First-principles data

Q: What does r2SCAN meta-GGA give for CuTiO3 (P-1)?
A: The volume is 11 Å³/atom.

Q: What does HSE06+SOC give for holes in Ag3CuIn4Te8 (P-4)?
A: The highest power factor over relaxation time (300 K) is 5.3 ×10¹⁰ W/(m K² s), the highest power factor over relaxation time (600 K) is 14 ×10¹⁰ W/(m K² s) and the highest power factor over relaxation time (900 K) is 23 ×10¹⁰ W/(m K² s).